| compound | system | theory | remark | result |
|---|---|---|---|---|
| amorphous Al<sub>2</sub>O<sub>3</sub> with 7.2 OH/nm² | reaction [C6H6N]* + Mo(CO)6 → [C6H6N]Mo(CO)5* + CO at a full inhibitor layer of aniline (bound by aniline + OH* → C6H6N* + H2O; 4.5 per nm²), less one molecule per cell,, simulation cell cross-section 1.11 nm² | r²SCAN+rVV10 | not checked against measurements; one patch of a glass that a learned potential made; the slab has a lower form | transition-state energy (relative to the separated reactants) 1.17 eV; activation barrier (from the adsorbed state) 1.65 eV; reaction energy (from the separated reactants to the adsorbed products) 0.49 eV; reaction energy (from the separated reactants to the separated products) 0.50 eV |
| bare Ru(0001) | reaction Ru(EtCp)2 → C14H17Ru* + H* (by C-H scission; Ru(EtCp)2 = bis(ethylcyclopentadienyl)ruthenium) at a full inhibitor layer of trimethylamine (bound by NMe3 → C3H8N* + ½ H2; 3.2 per nm²), 1.57 nm² cell | rev-vdW-DF2//r²SCAN+rVV10 | not checked against measurements; an unconfirmed saddle | transition-state energy (relative to the separated reactants) 0.67 eV; activation barrier (from the adsorbed state) 1.35 eV; shift of the transition-state energy by the inhibitor (inhibited less uninhibited surface, each at its best site) 2.50 eV |
| Si<sub>22</sub>C<sub>22</sub>O<sub>33</sub>H<sub>66</sub> model of organosilicate glass (SiCOH) with a methyl-to-silicon ratio of 1 | reaction Si-O + H2 → Si-H + H-O of one molecule with one Si-O bond, one typical bond, r = 1.64 Å, θ(Si–O–Si) = 149°, nearest neighbors of attacked Si: 2 O and 2 C, of leaving O: 2 Si | r²SCAN+rVV10 | barely checked against measurements; the glass is a bond-switching model; probably about 0.2 eV too low, to judge by coupled cluster on molecules | transition-state energy (relative to the free gas and the empty glass) 2.71 eV; activation barrier (from the molecule's lowest state beside the bond) 2.68 eV |
| amorphous SiO<sub>2</sub> with 4.1 OH/nm² | reaction O-H* + Ru(chd)(CO)3 → O-Ru(CO)3(chd·H)* (Ru(chd)(CO)3 = tricarbonyl(1,3-cyclohexadiene)ruthenium) at a full inhibitor layer of trimethoxy(propyl)silane (bound by Si(nPr)(OMe)3 + H* → SiC5H13O2* + CH4O; 2.8 per nm²), simulation cell cross-section 1.45 nm² | rev-vdW-DF2//r²SCAN+rVV10 | not checked against measurements; from a constrained structure, not a true saddle; one patch of a glass that a learned potential made; the slab has a lower form | transition-state energy (relative to the separated reactants) 5.56 eV; activation barrier (from the adsorbed state) 6.09 eV; shift of the transition-state energy by the inhibitor (inhibited less uninhibited surface, each at its best site) 5.60 eV |
| bare Mo(110) slab | reaction MoCl5 → MoCl4* + Cl* at a full inhibitor layer of ethanethiol (bound by EtSH → C2H5S* + ½ H2; 5.9 per nm²), less one molecule per cell,, simulation cell cross-section 1.54 nm² | optB88-vdW//r²SCAN+rVV10 | not checked against measurements; an unconfirmed saddle; the inhibitors move aside, over an unknown barrier | transition-state energy (relative to the separated reactants) -3.33 eV; activation barrier (from the adsorbed state) 0.12 eV |
| bare W(110) slab | reaction [C5H4N]* + Hf(MeCp)2Me(OMe) → Me* + [C5H4N]Hf(MeCp)2(OMe)* (Hf(MeCp)2Me(OMe) = methoxo(methyl)bis(methylcyclopentadienyl)hafnium) at a full inhibitor layer of pyridine (bound by pyridine → C5H4N* + ½ H2; 4.7 per nm²), simulation cell cross-section 1.48 nm² | rev-vdW-DF2//r²SCAN+rVV10 | not checked against measurements; from a constrained structure, not a true saddle | transition-state energy (relative to the separated reactants) 3.63 eV; activation barrier (from the adsorbed state) 4.23 eV |
| amorphous HfSiO<sub>4</sub> network | reaction Si-O + H2O → Si-OH + H-O of one molecule with one Si-O bond, one reaction site chosen for a low transition state: 1.65 Å bond, attacked Si 4-fold coordinated by O, leaving O linked to 1 Si and 2 Hf, making angles of 102° and 127° with the bond | r²SCAN on r²SCAN+rVV10 geometries | barely checked against measurements; a learned potential made the glass; other bonds change too; probably about 0.2 eV too low, to judge by coupled cluster on molecules; the search is unsure in glasses with a metal; the highest of 2 saddles; the attacked bond doesn't fully break; a higher saddle may lie on the way | transition-state energy (relative to the free gas and the empty glass) -0.11 eV |
| amorphous Si<sub>44</sub>N<sub>62</sub>H<sub>26</sub> (a model of SiN:H at 20 at.% H concentration) | reaction Si-N + HF → Si-F + H-N of one molecule with one Si-N bond, for one representative 1.76 Å Si–N bond, attacked Si coordinated by 4 N, leaving N by 3 Si, at 120° and 122° to the breaking bond | r²SCAN+rVV10 | barely checked against measurements; the glass is a bond-switching model; probably about 0.2 eV too low, to judge by coupled cluster on molecules; the highest of 2 saddles; the attacked bond doesn't fully break; a higher saddle may lie on the way | transition-state energy (relative to the free gas and the empty glass) 0.56 eV; activation barrier (from the molecule's lowest state beside the bond) 0.97 eV |
| hydrogenated amorphous silicon carbon nitride (SiCN:H) with 39 at.% H (model composition Si<sub>36</sub>N<sub>22</sub>C<sub>28</sub>H<sub>54</sub>) | reaction Si-N + H2 → Si-H + H-N of one molecule with one Si-N bond, for one typical Si–N bond of length 1.77 Å, Si bound to 1 N and 3 C, departing N bound to 3 Si, Si–N–Si angles of 113° and 119° to this bond | r²SCAN on r²SCAN+rVV10 geometries | barely checked against measurements; the glass is a bond-switching model; probably about 0.2 eV too low, to judge by coupled cluster on molecules; the highest of 2 saddles | transition-state energy (relative to the free gas and the empty glass) 2.74 eV; activation barrier (from the molecule's lowest state beside the bond) 2.75 eV |
| bare Cu(111) slab | reaction [C4H10O3P]* + Ru(tmm)(CO)3 → [C4H10O3P]Ru(tmm)(CO)2* + CO (Ru(tmm)(CO)3 = tricarbonyl(trimethylenemethane)ruthenium) at a full inhibitor layer of butylphosphonic acid (bound by BuPO3H2 → PC4H10O3* + ½ H2; 5.4 per nm²), simulation cell cross-section 1.48 nm² | r²SCAN+rVV10 | not checked against measurements; from a constrained structure, not a true saddle | transition-state energy (relative to the separated reactants) 5.45 eV; activation barrier (from the adsorbed state) 5.83 eV |
| amorphous Si<sub>3</sub>N<sub>4</sub> with 4.3 NH<sub>2</sub> and 4.3 NH per 100 Å² of surface | reaction Hf(NMe2)4 → HfC8H24N4* (in which the surface's N-Si bond parts; Hf(NMe2)4 = tetrakis(dimethylamido)hafnium), simulation cell cross-section 1.16 nm² | r²SCAN+rVV10 | this method missed its lab check on barriers; its edge-sharing tetrahedra may be unusually reactive; one patch of a glass that a learned potential made; the slab has a lower form | transition-state energy (relative to the separated reactants) 0.07 eV |
| amorphous HfO2 with 6.7 OH per nm² | reaction O-H* + HfCp(NMe2)3 → O-Hf(C5H5)(NMe2)2* + HNMe2 (HfCp(NMe2)3 = (cyclopentadienyl)tris(dimethylamido)hafnium) at a full inhibitor layer of pyrrole (bound by pyrrole + OH* → C4H4N* + H2O; 3.3 per nm²), 1.19 nm² cell | r²SCAN+rVV10 | not checked against measurements; one patch of a glass that a learned potential made | transition-state energy (relative to the separated reactants) 0.76 eV; activation barrier (from the adsorbed state) 1.77 eV; shift of the transition-state energy by the inhibitor (inhibited less uninhibited surface, each at its best site) 2.49 eV |